Calculated properties

* monoclinic Cs2Na2CeS4 in C2/m: r²SCAN+rVV10 calculated least direct gap 1.22 eV